With r2SCAN, we obtain for CaYAlO<sub>4</sub> (I4mm) a distance to the next valence band of 0.10 eV.

With r2SCAN, we obtain for Sc<sub>3</sub>Ru<sub>3</sub>GaGe<sub>2</sub> (P-62m) an interband ε2 (0.5 eV) of 5.3, an interband ε2 (0.75 eV) of 17, an interband ε2 (1 eV) of 26, an interband ε2 (1.25 eV) of 26, an interband ε2 (1.5 eV) of 25 and an interband ε2 (2 eV) of 20.

With r²SCAN+rVV10, we obtain for Na<sub>2</sub>Ga<sub>2</sub>GeSe<sub>6</sub> (Fdd2) a shear modulus of 9.0 GPa, a Young's modulus of 24.3 GPa, a Poisson ratio of 0.35, a density of 4.14 g/cm³, a hydrostatic bulk modulus of 26.1 GPa and a universal anisotropy index of 2.6. Measurements on Na2Ga2GeSe6 (Fdd2) find a density of 4.133 g/cm³ (orthorhombic, single crystal, calculated from X-ray cell).

With r2SCAN, we obtain for MnAl<sub>6</sub>Si<sub>2</sub> (P-62m) a states at the Fermi level of 0.28 per eV per atom.

Calculations on V<sub>6</sub>PdAs (Pm-3) with r2SCAN yield a log moment slope with log volume of 1.57 and a hydrostatic bulk modulus of 202 GPa.

With HSE06, we obtain for Ag<sub>2</sub>CdSBr<sub>2</sub> (Cmc2<sub>1</sub>) a computed band gap of 2.2 eV.

Calculations on AlSiTe3 (P-31m) with r²SCAN+rVV10 yield a field gradient Vzz (Te) of 35.3 ×10²¹ V/m² and a field gradient's asymmetry (Te) of 0.30.

Calculations on Y4Mg3Rh2 (P2/m) with r2SCAN yield an elastic constant (C44) of 32.5 GPa, an elastic constant (C55) of 31.0 GPa, an elastic constant (C66) of 28.2 GPa, an elastic constant (C15) of 4.5 GPa, an elastic constant (C25) of 5.2 GPa and an elastic constant (C35) of 4.6 GPa.

With r2SCAN, we obtain for Ba<sub>6</sub>Au<sub>3</sub>N<sub>2</sub> (I4/mmm) a unscreened plasma energy of free electrons of 2.19 eV, a least unscreened plasma energy over polarisations of 1.70 eV, a lowest plasmon of 7.21 eV, a sunlight absorbed by an opaque piece of 60 %, a daylight through a 10 nm film of 59 % and a width of hyperbolic range of 0.00 eV.

With r²SCAN+U, we obtain for Mg<sub>30</sub>CoAlO<sub>32</sub> (P4/mmm) an electron density of states mass of 0.32 m_e, an effective density of conduction states at 300 K of 4.6e+18 per cm³, a distance to the next conduction band of its spin of 2.30 eV, a distance to the conduction bottom of the other spin of 0.01 eV, a hole density of states mass of 14 m_e and an effective density of valence states at 300 K of 1.3e+21 per cm³.

Calculations on YCrWO6 (Pna21) with r²SCAN+U yield an electron density of states mass of 2.2 m_e, an effective density of conduction states at 300 K of 8e+19 per cm³, a distance to the next conduction band of its spin of 0.02 eV, a hole mass of 11 m_e, a hole density of states mass of 11 m_e and an effective density of valence states at 300 K of 8.6e+20 per cm³.

With r2SCAN, we obtain for AgInGe<sub>2</sub>O<sub>6</sub> (C2/c) an elastic constant (C46) of -0.6 GPa.